We ran r2SCAN on Ta₂Pd₃Pt₂ (C2/m) and found that its reflectance (450 nm) is 54 %, its reflectance (550 nm) is 51 %, its reflectance (633 nm) is 52 % and its reflectance (650 nm) is 53 %.
We ran r2SCAN on Y₄MgAg₂Zn (R3̄m) and found that its reflectance (450 nm) is 42 %, its reflectance (550 nm) is 46 %, its reflectance (633 nm) is 48 % and its reflectance (650 nm) is 49 %.
We ran r2SCAN on Nb₆VMo (I4/mmm) and found that its reflectance (450 nm) is 57 %, its reflectance (550 nm) is 57 %, its reflectance (633 nm) is 59 % and its reflectance (650 nm) is 59 %.
When AuSb (Fm3̄m) is calculated with r2SCAN, the reflectance (450 nm) is 82 %, the reflectance (550 nm) is 73 %, the reflectance (633 nm) is 79 % and the reflectance (650 nm) is 79 %.
We ran r2SCAN on Ag₆AuGe (Amm2) and found that its reflectance (450 nm) is 70 %, its reflectance (550 nm) is 73 %, its reflectance (633 nm) is 76 % and its reflectance (650 nm) is 77 %.
We ran r2SCAN on FeNiIr₂ (I4/mmm) and found that its reflectance (450 nm) is 72 %, its reflectance (550 nm) is 73 %, its reflectance (633 nm) is 73 % and its reflectance (650 nm) is 73 %.
We ran r2SCAN on TaRh5Ga4 (P4/mmm) and found that its reflectance (450 nm) is 46 %, its reflectance (550 nm) is 49 %, its reflectance (633 nm) is 51 % and its reflectance (650 nm) is 52 %.
When LaGa2Al (Cmcm) is calculated with r2SCAN, the reflectance (450 nm) is 59 %, the reflectance (550 nm) is 63 %, the reflectance (633 nm) is 67 % and the reflectance (650 nm) is 67 %.